| compound | theory | calculated mismatch between the optical gap and 2.5 eV [eV] |
|---|---|---|
| ZnSe | derived from G0W0 with the Wannier-Mott model (from r²SCAN) | 0.24 |